compound  space group  system  method  remark  result
Zn3In2Te2  R-3m  constrained to the Ni3In2Te2 lattice  vdW-DF3-opt1  doubtful  density of states within about 0.2 eV of the Fermi level 0.404 states/eV per atom
V5Ru  Cmmm  +1.5% isotropic strain within the (100) plane  GGA-PBEsol  -  density of states within about 0.2 eV of the Fermi level 0.977 states/eV per atom; energy relative to the unstrained cell 5.038 meV/atom; mean in-plane stress, positive in tension 3.983 GPa